DFT results

formula & space group & system & functional & surface energy [J/m²] \\
\hline
MoRe$_{16}$OsAs$_{42}$ & Cm & (201) face & r2SCAN+rVV10 & 1.29 \\
Li$_3$Sb(OH)$_6$F$_2$ & R$\bar{3}$m & (01$\bar{1}$2) face & r2SCAN+rVV10 & 0.50 \\